Calculated properties

Within LAK on r2SCAN geometries, an O atom (bonded to 3 In and 1 Ga; 3.07 Å from the defect) at an O vacancy holding one H (charge +1; as H on metal; the missing O was bonded to 3 In; nearest metals In at 1.9 Å, In at 2.2 Å, In at 2.3 Å, Ga at 2.9 Å and Ga at 3.5 Å) in amorphous InGaZnO4 (cooled at 3 K/ps) (remark: such values missed their lab check; a learned potential made the glass) is found to have a NQCC C_Q for ¹⁷O of 1.66 MHz.
Within CCSD(T)//ωB97X-D3(BJ), the gas-phase electron–HfOI collision process yielding the HfI⁺ fragment ion, a neutral O atom and 2 free electrons (remark: not checked against measurements) is found to have a thermodynamic threshold energy at 0 K of 14.49 eV.
Within DD-PBE0, interstitial O in amorphous In-Ga-Zn-O with an In:Ga:Zn atomic ratio of 2:1:1 (EF at the CBM, referenced to ½O₂) (remark: a learned potential made the glass; not checked against measurements, and a related check on crystals missed) is found to have a formation energy standard deviation among defect sites, charge 0 of 0.17 eV and a formation energy standard deviation among defect sites, charge -2 of 0.38 eV.
an isolated slab with 8 metal-atom layers built from bulk ferroelectric Pca21 ZrO₂ in the (011) orientation (P along c, 2 F⁻ adsorbed on the P+ surface and 2 F substituting for O on the P− surface per 38 Å²) was studied in HSE06 on r2SCAN+rVV10 geometries (remark: not checked against measurements; it may have no barrier to the lower form; only metastable; the k-mesh can miss a band edge), where its ionization energy (IE) of the surface toward which the polarization points equals 6.89 eV, its ionization energy of the negative polar surface equals 6.52 eV, its electron affinity of the positive polar surface equals 2.06 eV, its χ (P⁻ surface) equals 1.70 eV and its theoretical band gap (counting any surface states) equals 4.8 eV.
gaseous Pt(acac)2 (name: bis(acetylacetonato)platinum) was studied in ωB97M-V//ωB97X-D3(BJ), where its E(cation, optimized) − E(cation, neutral geometry) equals -0.16 eV.
The reaction Ru(cymene)(chd) → C16H21Ru* + H* (by C-H scission; Ru(cymene)(chd) = (1,3-cyclohexadiene)(p-cymene)ruthenium) at a full inhibitor layer of (dimethylamino)trimethylsilane (bound by SiMe3(NMe2) → SiC5H14N* + ½ H2; 1.9 per nm²) on clean (0001) surface of ruthenium (1.57 nm² supercell) was studied in r2SCAN+rVV10 (remark: not checked against measurements; the inhibitors move aside, over an unknown barrier), where its apparent barrier (transition state vs. separated reactants) equals 0.76 eV, its reaction barrier from the adsorbed state equals 1.34 eV, its inhibitor-induced shift in transition-state energy (inhibited minus uninhibited surface, each at its best site) equals 3.13 eV and its ΔE_rxn (separated reactants → adsorbed products) equals 0.50 eV.
Within r2SCAN, an O atom (bonded to 2 In and 1 Zn; 2.86 Å from the defect) at interstitial H (charge -1; as a hydroxyl; nearest metals In at 2.6 Å, Zn at 2.6 Å, In at 2.7 Å, Zn at 2.7 Å and In at 2.8 Å) in amorphous InGaZnO_x (In/Ga/Zn molar ratio 5/1/6) (remark: not checked against measurements; a learned potential made the glass; the structure isn't a minimum in HSE06; it may ionize in a larger cell; metals trap two of the electrons, and in HSE06 such forms are almost never as stable as charge +1; without the cell's charged background, about 0.2 eV higher per unit of positive charge; with the core hole its sign may differ) is found to have an initial-state O 1s core-level binding energy shift relative to the O average in the defect-free film of -0.38 eV and a change in the atom's initial-state O 1s binding energy on introducing the defect of -0.14 eV.
Within ωB97M-V/SMD//B3LYP-D4, the eighth transition state in the aqueous cleavage of the Si-N bond of Si(NH2)3-NHSi(OH)3 (a cluster model of silicon nitride) by water (helped by H3PO4) (3 further explicit waters, etchant at 1 mol/L, associative path; at this point: H transfer) is found to have a Wiberg bond index (WBI) for the Si-N bond to the departing group of 0.62, a q_IAO(central Si) of 1.75 e and an IAO charge on the leaving N of -1.10 e.